Task: estimate the transition-state theory on ωB97M-V//r2SCAN+rVV10 result for dimethylbis(methylcyclopentadienyl)hafnium adsorbed on AlN(0001), with NH2 on three in four of the top Al atoms and NH3 on the rest (1.00 nm² cell) (remark: not checked against measurements; the polar slab has an unscreened field).
Answer: Arrhenius activation energy of molecular desorption at 250 °C 0.73 eV, decadic logarithm of the molecular desorption rate constant in s⁻¹ at 150 °C 8.8, decadic logarithm of the molecular desorption rate constant in s⁻¹ at 250 °C 10.4, decadic logarithm of the molecular desorption rate constant in s⁻¹ at 350 °C 11.6 and decadic logarithm of the molecular desorption rate constant in s⁻¹ at 450 °C 12.3

Q: What does r2SCAN-D4//PBE0-D3(BJ) give for the gas-phase reaction SeH(SMe) → Se + MeSH (remark: not checked against measurements)?
A: The reaction enthalpy ΔHr at T = 298 K is 195.6 kJ/mol.

Task: estimate the rev-vdW-DF2 result for the reaction MoCl4* + H* → MoCl3* + HCl* on Si-terminated tetragonal MoSi2(112) (remark: this method missed its lab check; the barrier may be too low, as DFT didn't follow the whole path).
Answer: energy barrier measured from the isolated adsorbed reactants 1.43 eV

Q: What does r2SCAN give for migration of the B_In–V_In pair in ZB InP (path: the lowest for long-range travel, charge -3) (remark: this method missed its lab check)?
A: The lowest principal value of the migration dipole tensor, P_saddle − ⟨P_ground⟩ with the ground state averaged over its orientations (positive when it dilates the lattice) is 2.6 eV, the intermediate principal value of the saddle-point elastic dipole tensor relative to the orientation-averaged ground state (positive = expansive) is 5.9 eV and the highest principal value of the activation elastic dipole tensor (saddle point minus orientation-averaged ground state, positive for expansion) is 13.6 eV.

Q: What does BEEF-vdW on rev-vdW-DF2 geometries give for an ordered monolayer of the alkene C13H26 (Si-H* + R-CH=CH2 → Si-CH2CH2R*, R = undecyl) on Si(111), with one H on each top Si atom (3.91 molecules per nm², 2 per cell) (remark: this kind of calculation missed its lab check; such changes were mostly too negative)?
A: The work function change upon coating (vacuum level shift, no band bending) is -0.66 eV.

Q: What does LC-ωPBE-D3(BJ)/SMD//B3LYP-D4 give for water attack on Si(GeH₃)₂(OH)–H (molecular model of SiGe) with Si–H bond scission in the aqueous phase (3 further explicit waters, in pure water, an alternative to the lowest path found, direct path with no adduct) (remark: this method missed its lab check)?
A: The ΔG‡ at 25 °C (maximum rise in G from the reactants or any prior minimum) is 109.5 kJ/mol.

Task: estimate the r2SCAN result for rhombohedral InGaZnO₄ (R3m) with Y substituting for 25% of the Zn (3.1×10²¹ dopants per cm³) (crystal with Ga and Zn in separate layers, periodic array of neutral dopants, at the undoped r2SCAN lattice, no spin-orbit coupling) (remark: not checked against measurements; the valence band edge is ill-defined).
Answer: energy shift upon doping of the lowest component of the split valence band maximum -1.007 eV, share of the valence-band-edge spectral weight in the lowest split level 8 %, energy shift upon doping of the second-lowest component of the split valence band maximum -0.882 eV, SW of the 2nd-lowest VBM sublevel 22 %, shift on doping of the third-lowest level into which the valence band edge splits -0.474 eV and spectral weight of the third-lowest level into which the valence band edge splits 43 %

Q: What does scalar-relativistic CCSD(T) give for an isolated pair of neutral Ga and Ba atoms (lowest electronic state found, classical scattering by the repulsive part of the potential, by centre-of-mass energy) (remark: not checked against measurements)?
A: The momentum-transfer cross section at 100 eV is 4.97 Å², the momentum-transfer cross section at 300 eV is 3.03 Å², the momentum-transfer cross section at 1000 eV is 1.68 Å² and the momentum-transfer cross section at 3000 eV is 0.883 Å².

Task: estimate the PBEsol result for the band of the bend of NH bonded to two Si (the higher in wavenumber of 2 such; 3 modes per cell) at the reacting site after the step N-H* + SiH2I2 → N-SiH2I* + HI on β-Si₃N₄(0001) functionalized with NH₂ at 6.0/nm² and NH at 6.0/nm² (1.5 nm² cell) (remark: not checked against measurements; the product may have lower forms).
Answer: infrared intensity per cell for polarization perpendicular to the surface 110 km/mol

Q: What does r2SCAN+rVV10 + spin-orbit coupling give for As_S in free-standing monolayer 1T-HfS₂ (remark: such values missed their lab check)?
A: The (+2/+1) level relative to the valence band maximum is 0.11 eV, the (+2/+1) level's depth below the conduction band minimum is 1.45 eV, the (+2/+1) transition level referenced to vacuum is -6.53 eV, the (+1/0) level relative to the valence band maximum is 0.28 eV, the (+1/0) level's depth below the conduction band minimum is 1.28 eV and the (+1/0) transition level referenced to vacuum is -6.36 eV.

Q: What does scalar-relativistic r2SCAN give for a neutral O atom interacting with a neutral In atom in vacuum (lowest electronic state found, spin-unrestricted)?
A: The mean-square total spin ⟨S²⟩ at a distance of 1.8 Å is 0.76.

Q: What does optB88-vdW//rev-vdW-DF2 give for Mo(NH)I₂(ads) on β-Mo₂N(001) (Mo/N-term.) (remark: the same calculation in rev-vdW-DF2 missed its lab check; the program warned about an electronic state; some starts fell apart, so it may be short-lived)?
A: The reaction energy to form it from solid molybdenum and gaseous HI, NH₃ and H₂ is -4.27 eV.

Q: What does PBEsol at r2SCAN's lattice give for interstitial C next to interstitial N in 4H-SiC (P63mc) (4H polytype, charge +1, Cs symmetry, local vibrational mode: the 2nd highest of 5)?
A: The ω_harm is 1359 cm⁻¹.

Q: What does rev-vdW-DF2 give for Co_2 on clean MgO(100) (unreacted with the surface) (remark: the same calculation in r2SCAN+rVV10 missed its lab check)?
A: The energy of the heaped or upright form less the flat-lying form is 0.25 eV.

Task: estimate the RPBE//rev-vdW-DF2 result for AlH(CH₃)₂F* dissociation into AlH(CH₃)F* and CH₃* on the Al/Ir-terminated IrAl(110) surface (remark: a bond is so stretched that an adsorbate may be little more than its pieces).
Answer: barrier height from the adsorbed reactant to the transition state 0.26 eV

Task: estimate the r2SCAN with HSE06 band edges result for the C_Ga defect in CuAu-I Ga₀.₅Al₀.₅As (an ordered alloy) (remark: this method missed its lab check).
Answer: (+1/0) level relative to the valence band maximum 1.13 eV, (+1/0) level's depth below the conduction band minimum 0.72 eV, (0/−1) level relative to the valence band maximum 1.52 eV and (0/−1) level's depth below the conduction band minimum 0.32 eV

Task: estimate the r2SCAN+rVV10 result for the reaction 1/2 N2(g) → N(surface) on initially bare Ru(0001), after adsorbing 1.3 N per nm² (0.76 nm² cell) (remark: this method missed its lab check).
Answer: average reaction energy from zero to this coverage -1.43 eV

Task: estimate the ωB97M-V/SMD//B3LYP-D4 with no outer waters result for aqueous [Fe(CH2N5)(H2O)5]⁺ (octahedral, quintet, ligand bound by 1 ring N; ligand, in any protonation state: 5-aminotetrazolate).
Answer: HOMO energy -8.708 eV, energy of the lowest unoccupied molecular orbital (which may be diffuse) 0.477 eV, continuum solvation energy -361.4 kJ/mol and molecular dipole moment referenced to the center of mass 14.14 D

Q: What does r2SCAN+rVV10//rev-vdW-DF2 give for the reaction NH3* + O* → NH2* + OH* on Co/Si-terminated CoSi2(110) (remark: the same calculation in rev-vdW-DF2 missed its lab check; the saddle has no imaginary mode on a rigid slab)?
A: The energy barrier measured from the isolated adsorbed reactants is 0.73 eV.

Task: estimate the harmonic transition-state theory on rev-vdW-DF2 result for the reaction Al(CH₃)₃* + TiBr₄* → Al(CH₃)₃Br* + TiBr₃* on the Al-terminated Al₃Ti(110) surface (remark: this method missed its lab check on barriers; the program warned about an electronic state).
Answer: log10 of the forward rate constant in site⁻¹ s⁻¹ at 200 °C and unit coverages 0.8, log10 of the forward rate constant in site⁻¹ s⁻¹ at 300 °C and unit coverages 3.0, log10 of the forward rate constant in site⁻¹ s⁻¹ at 400 °C and unit coverages 4.5 and log10 of the reverse rate constant in s⁻¹ at 300 °C, per site at unit coverages 5.5

Task: estimate the DD-PBE0 on r2SCAN geometries result for one In interstitial in porous carbon-doped oxide (SiCOH) with a methyl-to-Si ratio of 2/3 (charge 0, mean over cells' lowest sites) (remark: not checked against measurements; the glass is a bond-switching model).
Answer: solution energy with a gas-phase In atom as reference -0.16 eV

Task: estimate the LDA result for Ga-substituted wurtzite Al₀.₇₅Sc₀.₂₅N (8.33% cation-site substitution) ((0001) film at -3% biaxial strain, one quasi-random Al32Sc12Ga4N48 cell) (remark: not checked against measurements).
Answer: ε⊥(0) relative to c at fixed strain 9.30 and static dielectric constant along c at fixed strain 11.04

Task: estimate the PW6B95-D3(BJ)//ωB97X-D3(BJ) result for the reactant complex (RC) for MoO₂Br₂ + Si(OSiH₃)₃ → MoOBr₂ + Si(O)(OSiH₃)₃ in the gas phase (doublet; second reactant: a molecular model of an E′ centre, which is a threefold Si with an unpaired electron; surface modeled: silica) (remark: not checked against measurements).
Answer: enthalpy relative to the separated reactants at 298 K -39.8 kJ/mol

Q: What does RPBE + transition-state theory with a kT/h prefactor give for a near-interface N-Si2 dangling bond in the Si₄O₅N₂/Si(001) system (4.6 Å into the amorphous Si4O5N2 from interface 2, total charge 0, reaction: N-H + H′2 → N-H′ + HH′) (remark: one path at one site in one model; the reactants have a lower arrangement; not checked against measurements)?
A: The log10(kf/s⁻¹) with zero-point energy correction at 125 °C is -23.4 and the log10(kf/s⁻¹) with zero-point energy correction at 400 °C is -8.3.